Computed values

According to HSE06, substitutional In on the Zn site (site 2 of 2) in ordered Cd0.25Zn0.75Se [No. 25] (1 out of 12) (remark: doubtful: it includes the strain energy of another functional's geometry) has a substitution energy of 1.7 eV.

At the r²SCAN level, substitutional S on the O site (site 1 of 3) in gallium aluminum oxide Ga2Al3O8 [No. 12] (1 out of 16) shows a lattice constant a of 10.17 Å, a lattice constant b of 5.801 Å, a lattice constant c of 4.874 Å, a mean distance from the doped site to its 4 nearest neighbours of 2.335 Å and a change in volume per atom of 6.058 %.

At the PBEsol+SOC level, the chromium aluminum fluoride CrAlF6 [No. 148] (remark: doubtful) shows a hole mass (harmonic mean over directions) of 5.325 m_e.

According to HISS, a neutral O vacancy (site 3 of 5) in magnesium hafnium oxide MgHf2O5 [No. 36] (32 atoms per supercell) has a computed widest gap near the Fermi level of 3.637 eV and a computed gap between filled and empty levels of 3.422 eV.

At the r2SCAN+SOC level, Ti2CN [P3m1] shows a density of states within about 0.4 eV of the Fermi level of 0.303 states/eV per atom.

According to LDA, the zirconium tin sulfide ZrSn4S10 [No. 12] has a hole mass (harmonic mean over directions) of 0.523 m_e.

At the r2SCAN+rVV10 level, substitutional Hf on the Sc site in magnesium yttrium scandium carbide MgY2ScC [No. 123] (1 out of 6) shows a substitution energy of 0.1 eV.

According to vdW-DF-cx, the (11-20) facet of Ir-Rh-Pt compound IrRh2Pt [No. 166] (d_slab = 8.1 Å) has a work function of 4.7 eV.

According to PBEsol, a neutral Mg vacancy in Mg2AuAg [P4/mmm] (32-atom cell) has a density of states within about 0.4 eV of the Fermi level of 0.284 states/eV per atom.

According to PBEsol, the Ru-Co compound Ru2Co3 [No. 12] has a lowest optical phonon at the zone centre (negative if imaginary) of 150.2 cm⁻¹.

According to HSE06, a (110) film of Pt-Ag-Zn compound PtAg3Zn4 (approximately 8 Å thick, with Au on the outermost Ag sites) has a work function of 4.6 eV.

At the HSE06 level, substitutional La on the Y site in yttrium tin fluoride YSnF7 [No. 4] (1 out of 4) shows a substitution energy of 0.1 eV.

At the r²SCAN level, LaNi4In6 [I-42m] shows a volume of 20 Å³/atom.

At the r²SCAN level, the neutral Si self-interstitial in alpha-cristobalite SiO2 [No. 92] (24 atoms per supercell) shows a median energy of the optical transitions of 12.04 eV.

At the LDA level, a neutral Te vacancy (next to 1 Mg and 3 Zn) in MgZnTe2 [Pnma] (32-atom cell) shows a computed widest gap near the Fermi level of 1.584 eV and a computed gap between filled and empty levels of 1.584 eV.

At the r2SCAN+SOC level, the (110) facet of indium mercury telluride In6HgTe4 [No. 2] (d_slab = 12.1 Å) shows a work function of 4.4 eV.